{"compound": "GeZr2O6", "space_group": "I4/mmm", "method": "SevenNet-0 (machine-learned potential)", "cell volume per atom [Å3/atom]": 11}